Computed values

Ru₂Al₃ (I4/mmm), chlorine trapped by the aluminum vacancy, most stable Al vacancy site, Cl with 4 Ru and 5 Al neighbors by PBEsol on rescaled r²SCAN geometries (remark: not checked against measurements) -> binding energy of interstitial chlorine to the vacancy excluding ZPE (positive for attraction) 4.70 eV, trapping energy of interstitial chlorine at the vacancy (positive if trapping is favourable, including r2SCAN zero-point energy) 4.72 eV